Compound, Space group, Functional, Mean atomic volume [Å3/atom]
SrPdBr6, R-3, HSE06, 31
Rh3Cu2, R-3m, r²SCAN, 13
LiTmS2, R-3m, r²SCAN, 20
Mn2IrO4, P2/m, SevenNet-0 (machine-learned potential), 12